DFT results

Calculations on ZrO2 (Pbcn) with DFT-LDA yield a hole mass (harmonic mean over directions) of 2.233 m_e.
Calculations on a sheet of NiO2 (R-3m) (3 layers) with DFT-LDA yield a hole mass (harmonic mean over directions) of 3.544 m_e.